At the r2SCAN with spin–orbit coupling level, holes in Rh3InSnSe2 in R-3m (remark: The undoped crystal's own electrons and holes change the coefficient by 10 μV/K or more up to 10²⁰ per cm³ at 300 K, up to 10²¹ at 600 K and up to 10²¹ at 900 K, and the second set's often at heavier doping and lower temperature too. Those values, of which some even have their sign reversed, hang on the overlap, and on giving electrons and holes the same relaxation time. r2SCAN can close a real gap. HSE06 gives these bands no gap) shows a thermopower at 300 K for a doping level of 1e+18 cm⁻³ of -17 uV/K, a thermopower at 300 K for a doping level of 1e+19 cm⁻³ of -17 uV/K, a thermopower at 300 K for a doping level of 1e+20 cm⁻³ of -15 uV/K and a thermopower at 300 K for a doping level of 1e+21 cm⁻³ of 21 uV/K.
At the HSE06 with spin–orbit coupling level, electron carriers in C5H8LiNO4 in P1 (remark: The electrons are so heavy that they may hop rather than move in bands, which the calculation assumes) shows a thermopower at 300 K for a doping level of 1e+18 cm⁻³ of -691 uV/K, a thermopower at 300 K for a doping level of 1e+19 cm⁻³ of -493 uV/K, a thermopower at 300 K for a doping level of 1e+20 cm⁻³ of -296 uV/K and a thermopower at 300 K for a doping level of 1e+21 cm⁻³ of -106 uV/K.